Simulation summary

Q: What does r2SCAN give for cubic Ga₄Ni₈HfMg₃ [Pm3̄m]?
A: The total magnetic moment per atom is 0.00 μB per atom.

Task: estimate the r2SCAN result for the (01-12) surface of Ca3Sc4O8 [R-3m].
Answer: E_surf 0.90 J/m2